First-principles data

PET-OMat-S (machine-learned potential) run on monoclinic Cd4MgHgSe5Te in Cm (remark: without LO-TO splitting) finished: ω_max(Γ) = 269 cm-1